Computed values

## the fourth transition state in the aqueous cleavage of the Si-N bond of Si(NH2)F2-NH2 (a cluster model of silicon nitride) by water, 3 further explicit waters, in pure water, associative path; at this point: Si-N breaks
B3LYP-D4/C-PCM results
Si-N distance (bond to the leaving group): 3.172 Å
magnitude of the imaginary frequency: 83 cm-1

## the third transition state in the aqueous cleavage of the Si-N bond of Si(NH2)2-NH in the ring Si(NH2)2NH(SiH2NH) (a cluster model of silicon nitride) by HF with H3O⁺, 3 further explicit waters, etchant at 1 mol/L, its parts already together, associative path; at this point: Si-N breaks
B3LYP-D4/C-PCM results
Si-N distance (bond to the leaving group): 2.572 Å
magnitude of the imaginary frequency: 114 cm-1

## third intermediate in the aqueous cleavage of the Si-N bond of Si(NH2)(OH)2-NH2 (a cluster model of silicon nitride) by water, 3 further explicit waters, in pure water, associative path; at this point: adduct
B3LYP-D4/C-PCM results
Si-N distance (bond to the leaving group): 2.019 Å

## the fourth transition state in the aqueous cleavage of the Si-N bond of Si(NH2)2F-NHSiH3 (a cluster model of silicon nitride) by HF with H3PO4, 3 further explicit waters, etchant at 1 mol/L, its parts already together, associative path; at this point: 2 H transfers
B3LYP-D4/C-PCM results
Si-N distance (bond to the leaving group): 1.778 Å
magnitude of the imaginary frequency: 139 cm-1